With HSE06 on r2SCAN geometries, we obtain for a Zn atom (bonded to 4 O; 3.38 Å from the defect) at an O vacancy holding one H (charge -1; as H on metal; the missing O was bonded to 1 In, 2 Ga and 1 Zn; nearest metals Ga at 1.9 Å, Ga at 2.2 Å, In at 2.3 Å, Ga at 2.9 Å and Zn at 3.0 Å) in low-density non-crystalline InGaZnO4 (mass density 4.75 g/cm³) (remark: such values missed their lab check; a learned potential made the glass; metals trap two of the electrons, and in HSE06 such forms are almost never as stable as charge +1) a ⁶⁷Zn NQCC (C_Q) of 18.4 MHz.